Computed values

Task: estimate the LAK on r2SCAN geometries result for an O atom (bonded to 3 In and 1 Zn; 2.51 Å from the defect) at an O vacancy (charge +2; the missing O was bonded to 1 In, 1 Ga and 1 Zn; nearest metals Ga at 1.7 Å, Zn at 2.4 Å, In at 2.9 Å, Zn at 3.1 Å and In at 3.6 Å) in amorphous InGaZnO4 cooled from the melt at 270 K/ps (remark: such values missed their lab check; a learned potential made the glass; the structure isn't a minimum in HSE06; the sign means little, as η is near 1).
Answer: quadrupole coupling C_Q of ¹⁷O 2.24 MHz

Task: estimate the a mean-field microkinetic model on RPBE//rev-vdW-DF2 (worse than guessing on published processes) result for thermal ALD of RuAl on Al-terminated RuAl(100) from RuH2(PF3)4, then Al(CH3)3 (doses: 10 Pa for 2 s then 100 Pa for 10 s, with 5 s purges) (remark: this model missed its lab check; growth from the precursor alone may be false; no growth of RuAl; that may be false, as this functional puts deposition too far uphill; not yet steady).
Answer: net Al growth per cycle (300 °C) 0.055 atoms/nm² and net Ru growth per cycle (300 °C) 0.00 atoms/nm²

Task: estimate the transition-state theory on optB88-vdW//r2SCAN+rVV10 result for the reaction O-H* + MoO2Cl2 → O-MoO2Cl* + HCl at a full inhibitor layer of aniline (bound by aniline + OH* → C6H6N* + H2O; 3.9 per nm²), less one molecule per cell, on OH-terminated amorphous Ta2O5 (4.7 OH nm⁻²) (supercell area 1.27 nm², p_gas = 10 Pa) (remark: not checked against measurements; one patch of a glass that a learned potential made; the slab has a lower form; with estimated vibrations).
Answer: Arrhenius activation energy of the reaction from the adsorbed state (400 °C) 0.65 eV, log10 of the rate constant of the reaction from the adsorbed state in s⁻¹ (400 °C) 8.3, log10 of the reverse rate constant in s⁻¹ (400 °C) 9.9 and log10 of the reaction probability per collision (400 °C) -4.3

Q: What does r2SCAN-D4//PBE0-D3(BJ) give for the gas-phase reaction MoO2(OMe)2 → MoO2(OMe) + OMe (remark: not checked against measurements)?
A: The bond dissociation enthalpy at 298 K is 399.8 kJ/mol.

Q: What does PBE0-D3(BJ)/SMD//B3LYP-D4 with no outer waters give for the aqueous conversion of [Ni(HO2)2(H2O)4] (octahedral, triplet, ligand bound by 2 O, protonated at O ×2) to [Ni(HO2)(H2O2)(OH)(H2O)3] (octahedral, triplet, ligand bound by 2 OH, protonated at O and coordinated O ×2) (balanced by liquid water; ligand, in any protonation state: peroxide) (remark: not checked against measurements)?
A: The standard Gibbs energy change at 25 °C is 2.0 kJ/mol.

Task: estimate the r2SCAN+rVV10 result for rutile TiO2 with 2 Ti replaced by Al and 1 oxygen vacancy in a supercell of 8 formula units (lowest-energy arrangement considered, -1% biaxial epitaxial strain, (100) film, SG P1) (remark: not checked against measurements).
Answer: strain energy relative to the stress-free cell 5.6 meV per formula unit and mean in-plane stress (positive if tensile) -3.0 GPa

Q: What does ωB97M-V//ωB97X-D3(BJ) give for the gas-phase dissociative electron attachment e⁻ + MoCl3(NEt2) → MoCl2(NEt2)⁻ + Cl (remark: not checked against measurements)?
A: The thermochemical threshold energy at 0 K is 2.04 eV.

Task: estimate the LDA result for cubic rocksalt (B1) Ga0.75Sc0.25N with 4.17% boron substitution on the cation sublattice (zero pressure, one Ga34Sc12B2N48 SQS) (remark: the same calculation in HSE06 missed its lab check).
Answer: calculated band gap (counting any defect levels) 1.72 eV

Q: What does r2SCAN with HSE06 band edges give for a Zn dopant on a Nb site in trigonal LiNbO3 (atoms exchanged with reservoirs of the pure elements) (remark: not checked against measurements)?
A: The formation energy with Fermi level in mid gap is 7.78 eV and the most stable charge with Fermi level in mid gap is -3 e.

Q: What does r2SCAN give for N at the Cu(111)/TiN(111) coincidence interface with Ti-terminated TiN (solute at the most open of the Cu sites, 0.66 nm² of interface per solute, matching 4:3 surface unit cells, rotated 30°, TiN at -2.4% and -2.4% strain) (remark: not checked against measurements; an idealized interface, with no sites tried inside the TiN; the solute relaxes over 1 Å off that site)?
A: The segregation energy from an interstitial site in bulk Cu (negative if bound) is -2.44 eV.

Task: estimate the r2SCAN+rVV10 result for the ligand transfer O* + CCl4 → O-CCl3* + Cl*, which hands Cl to a top Zr atom (originally bonded to 6 O) on clean monoclinic ZrO2(-111) surface (1.33 nm² surface cell) (remark: not checked against measurements; the barrier may be largely the molecule's release from another site; the ligand ends on another atom; the saddle may be that of another motion).
Answer: activation barrier (from the adsorbed state) 1.57 eV, transition-state energy (relative to the separated reactants) 0.76 eV, reverse barrier 4.08 eV and overall barrier (largest rise from any state to a later one) 1.57 eV

Task: estimate the r2SCAN+rVV10 result for the reaction Ga(CH3)2* + H* → GaCH3* + CH4(g) (elimination from an adsorbed fragment; the group's CH3 leaves with the other site's H) at neighbouring atoms of two dimers in one row (Ge-Ga(CH3)2 and Ge-H) on Ge(001)-(2×1) with all other surface sites capped by H (2.56 nm² surface cell) (remark: not checked against measurements).
Answer: activation barrier 1.58 eV and reverse barrier (from the adsorbed products) 1.46 eV

Q: What does PW6B95-D3(BJ)//ωB97X-D3(BJ) give for the gas-phase ligand exchange WO2Cl2 + Si2H6 → WH(O)2Cl + SiH3SiH2Cl (remark: not checked against measurements)?
A: The activation enthalpy at 298 K (from separated reactants, singlet path) is 92.7 kJ/mol.

Task: estimate the r2SCAN on r2SCAN+rVV10 geometries result for an O atom (bonded to C; O-C 1.14 Å) of intact adsorbed W(CO)6 on clean (100) surface of TiN (surface coverage 0.86 nm⁻²) (remark: a charge-transfer final state, so the main line may lie higher).
Answer: Bader charge of O (with the core hole, counting its charge) -0.74 e and adsorbate's gain of Bader electrons with the core hole (which overstates the charge transfer) 0.96

Q: What does rev-vdW-DF2//r2SCAN+rVV10 give for the reaction Al(acac)2* + F* + Hacac(g) → Al(acac)3* + HF(g) at a top Al atom (originally bonded to 5 F) on non-crystalline AlF3 (1.39 nm² surface cell) (remark: not checked against measurements; a state may be metastable; crowded by its periodic images; one site of one small amorphous model)?
A: The reaction energy of the ligand's uptake is 0.84 eV.

Q: What does HSE06 (partly with r2SCAN force constants) + T-matrix and Boltzmann transport give for gallium vacancies in GaN (defects of charge -3, no scattering by free electrons or holes, mean over crystal directions) (remark: the same calculation in r2SCAN missed its lab check on dopants that give free carriers; the defect's scattering is probably a little low; a lower structure may have been missed; this charge state may not be the stable one)?
A: The lattice thermal conductivity at 300 K (1e17 defects/cm³) is 238 W/(m K), the lattice thermal conductivity at 300 K (1e18 defects/cm³) is 232 W/(m K), the lattice thermal conductivity at 300 K (1e19 defects/cm³) is 191 W/(m K), the lattice thermal conductivity at 300 K (1e20 defects/cm³) is 92.4 W/(m K) and the lattice thermal conductivity at 300 K (1e21 defects/cm³) is 29.7 W/(m K).